We ran r²SCAN on Co3Sb4O6F6 (I-43m) and found that its mass per unit volume is 5.30 g/cm3, its formation energy with respect to competing phases is 17 meV/atom and its cohesion energy is 4.25 eV atom⁻¹. We ran r²SCAN on CsCu2I3 (Cmcm) and found that its calculated smallest direct band-gap energy E_g,dir is 2.36 eV. When TaHg2F6 (P-1) (nonmagnetic calculation) is calculated with r²SCAN+rVV10, the heat of formation is -2.69 eV atom⁻¹. We ran r²SCAN+rVV10 on ReAlCl8 (Cmcm) and found that its volume is 25.8 Å³ per atom. We ran r²SCAN+rVV10 on Cu2ZnGeTe4 (I-42m) and found that its mass per unit volume is 6.01 g/cm3, its formation energy with respect to competing phases is 14 meV/atom and its cohesion energy is 3.21 eV atom⁻¹. Experimentally, it has a density of 6.067 g/cm³ (stannite, 300 K, X-ray). We ran r²SCAN on Al2CdSeS3 (P1) and found that its volume is 23.6 Å³ per atom. We ran r²SCAN on Fe3Zn2Ag5O10 (C2) and found that its heat of formation is -1.03 eV atom⁻¹. We ran r²SCAN on NiV3Sb4 (Pma2) and found that its net magnetic moment μ is 0.00 μB/atom. We ran r²SCAN on ThMn2GeC (Cmcm) and found that its mass per unit volume is 8.67 g/cm3, its cohesion energy is 5.28 eV atom⁻¹ and its DOS(E_F) is 0.089 per eV per atom. We ran r²SCAN on CsSbCl6 (cesium hexachloroantimonate) (R-3) and found that its calculated smallest direct band-gap energy E_g,dir is 2.56 eV. When CsPO2S (P-1) is calculated with r²SCAN0, the net magnetic moment μ is 0.00 μB/atom. We ran r²SCAN+rVV10 on H8O9P2 (P1) (nonmagnetic calculation) and found that its heat of formation is -1.53 eV atom⁻¹. We ran HSE on KCN (potassium cyanide) (R-3m) and found that its net magnetic moment μ is 0.00 μB/atom. When FeKP (P4/nmm) is calculated with r²SCAN, the net magnetic moment μ is 0.00 μB/atom. We ran r²SCAN on LuPS (P21/m) and found that its shear modulus is 61 GPa and its Young's modulus E is 149 GPa. We ran GGA-PBE on DyBO3 (dysprosium borate) (P212121) and found that its mass per unit volume is 7.04 g/cm3 and its formation energy with respect to competing phases is 96 meV/atom. Measurements on DyBO3 (L-DyBO3 (vaterite-type, L-YBO3 structure)) find a density of 6.68 g/cm³. When Al2IrLi (Fm-3m) is calculated with GGA-PBE, the heat of formation is -0.72 eV atom⁻¹. We ran r²SCAN+U on MnF2 (manganese(II) fluoride) (P-31m) and found that its net magnetic moment μ is 0.56 μB/atom. When MnN2 (C222) is calculated with r²SCAN, the transport spin polarization for the optimal current direction is 0.0 %, the maximum altermagnetic splitting ΔE_max is 0.00 eV, the average altermagnetic (AM) splitting of opposite-spin bands is 0.000 eV and the E(lowest non-altermagnetic order) − E(lowest altermagnetic order) is -14.6 meV per magnetic atom. When SrBaCl4 (Pmc21) is calculated with r²SCAN+rVV10, the volume is 27.2 Å³ per atom. We ran GGA-PBE on GaZnPd4Mn2 (Cmmm) and found that its heat of formation is -0.42 eV atom⁻¹. When FeI2 (C2/m) is calculated with r²SCAN+U, the volume is 34.4 Å³ per atom. When hexagonal rubidium hexafluoromanganate(IV) is calculated with r²SCAN+U (remark: the magnetic order is undecided), the maximum local magnetic moment is 2.50 Bohr magnetons, the magnetic polarization J is 0.24 T and the min(E_non-FM) − E_FM is 0.0 meV per magnetic atom. When KC8Br (Cmmm) is calculated with r²SCAN+rVV10, the mass per unit volume is 2.50 g/cm3, the formation energy with respect to competing phases is 45 meV/atom, the cohesion energy is 6.76 eV atom⁻¹ and the DOS(E_F) is 0.00 per eV per atom.